DFT results

Calculations on an O atom (bonded to 2 In and 2 Ga; 3.92 Å from the defect) at interstitial H (charge -1; as a hydroxyl; nearest metals Ga at 2.4 Å, Ga at 2.5 Å, In at 2.6 Å, In at 2.9 Å and Ga at 3.3 Å) in amorphous phase of In-Ga-Zn-O with 3:2:1 cation stoichiometry with DFT (r2SCAN) (remark: such values missed their lab check; a learned potential made the glass; metals trap two of the electrons, and in HSE06 such forms are almost never as stable as charge +1) yield a quadrupole coupling C_Q of ¹⁷O of 2.61 MHz and a field-gradient asymmetry η of 0.26.
With LAK on r2SCAN geometries, we obtain for an O atom (bonded to 3 Ga at 1.86 to 2.03 Å) in amorphous Ga-Zn-O with Ga:Zn = 1:1 (undefected host, quenched structure no. 3) (remark: such values missed their lab check; a learned potential made the glass) a quadrupole coupling C_Q of ¹⁷O of 5.21 MHz.